Calculated properties

Task: estimate the LAK result for the ferroelectric NaNO₂(0 1 0) surface (13.6 Å film) (remark: doubtful: it includes the strain energy of another functional's geometry).
Answer: specific surface energy 0.52 J/m2

Task: estimate the MACE-MPA-0 (machine-learned potential) result for the TiSi(1 0 0) surface (Cmmm, orthorhombic) (9.1 Å film).
Answer: specific surface energy 1.80 J/m2

Task: estimate the non-SCC DFTB (tight binding) result for the (110) surface of CSi2 (Imma) (3.8 Å film).
Answer: specific surface energy 0.98 J/m2

Q: What does PBEsol give for the (110) surface of RuCoAl2 (Fm-3m) (4.1 Å film)?
A: The specific surface energy is 2.57 J/m2.

Q: What does SevenNet-l3i5 (machine-learned potential) give for the (11-20) surface of TiTaC2 (R-3m) (6.2 Å film)?
A: The specific surface energy is 2.91 J/m2.

Q: What does LDA give for the ThCr2Si2-type Co₂ScSi₂(1 0 0) surface (5.6 Å film) (remark: doubtful: it includes the strain energy of another functional's geometry)?
A: The specific surface energy is 2.67 J/m2.

Q: What does MS2 give for the (010) surface of InSe (Pnnm) (16.6 Å film) (remark: doubtful: it includes the strain energy of another functional's geometry)?
A: The specific surface energy is 0.70 J/m2.

Task: estimate the PBE+D3(BJ) result for the (110) surface of BaMg2Tl (Fm-3m) (10.8 Å film) (remark: doubtful: it includes the strain energy of another functional's geometry).
Answer: specific surface energy 0.44 J/m2

Q: What does PBE give for the A-type Y₂O₃(0001) surface (P-3m1, trigonal) (11.8 Å film)?
A: The specific surface energy is 0.71 J/m2.
In the lab, Y2O3 (cubic, Ia-3) shows a mean surface energy of 1.66 J/m² (surface enthalpy).

Task: estimate the LDA+U result for the SnZnPAs(0 1 0) surface (Cc, monoclinic) (12.3 Å film) (remark: doubtful: it includes the strain energy of another functional's geometry).
Answer: specific surface energy 0.81 J/m2

Task: estimate the revPBE result for the (001) surface of HfGeO4 (I41/a) (10.6 Å film) (remark: doubtful: it includes the strain energy of another functional's geometry).
Answer: specific surface energy 0.80 J/m2

Q: What does PET-OMat-S (machine-learned potential) give for the SnSSe(1 1 0) surface (I4₁md, tetragonal) (7.9 Å film)?
A: The specific surface energy is 0.25 J/m2.

Task: estimate the PBEsol result for the ZrHf₂C₃(10-10) surface (P-3m1, trigonal) (11.3 Å film).
Answer: specific surface energy 4.20 J/m2

Q: What does SevenNet-0 (machine-learned potential) give for the (110) surface of RhPd (P4/mmm) (7.7 Å film)?
A: The specific surface energy is 1.37 J/m2.

Q: What does PBE give for the (1 1 0) surface of sinoite (Si₂N₂O) (4.7 Å film) (remark: doubtful: it includes the strain energy of another functional's geometry)?
A: The specific surface energy is 1.76 J/m2.

Task: estimate the LDA result for the MoB₄(1 1 0) surface (Immm, orthorhombic) (7.6 Å film) (remark: doubtful: it includes the strain energy of another functional's geometry).
Answer: specific surface energy 2.34 J/m2